Simulation summary

When erbium replacing germanium in tetragonal GeO₂ is calculated with r2SCAN, the net atomic charge of Er from Bader analysis, defect charge state -1 is 2.21 e.